Formula; Symmetry; System; Method; Remark; Result
α-N4Si3; P31c, trigonal; point defect S(N), on the 6c site with 3 Si neighbours at a mean 1.73 Å; r²SCAN; -; "number of unpaired electrons (q = +1) 0.0; number of unpaired electrons (q = 0) 1; number of unpaired electrons (q = -1) 0.0; number of unpaired electrons (q = -2) 1; number of unpaired electrons (q = -3) 0.0"
isolated Zn⁰–Mo⁰ atom pair; -; lowest electronic state found, head-on collision, by centre-of-mass energy; scalar-relativistic Hartree-Fock; not checked against measurements; "distance of closest approach at 1 eV 2.360 Å; distance of closest approach at 3 eV 2.051 Å; distance of closest approach at 10 eV 1.700 Å; distance of closest approach at 30 eV 1.392 Å; distance of closest approach at 100 eV 1.075 Å; distance of closest approach at 300 eV 0.826 Å"
cubic Pt; Fm-3m, cubic; freestanding [100]-oriented nanowire, 0.44 nm in diameter,, 4 atoms per repeat; r²SCAN on rescaled PBEsol geometries; -; density of states at the Fermi level 1.48 states/(eV atom)
gas-phase dissociative ionization e⁻ + In(C5Me5)Me2 → In(C5Me5)Me⁺ + CH3 + 2 e⁻; -; -; r²SCAN-D4//ωB97X-D3(BJ); not checked against measurements; minimum energy thermochemically required for the reaction at 0 K 7.70 eV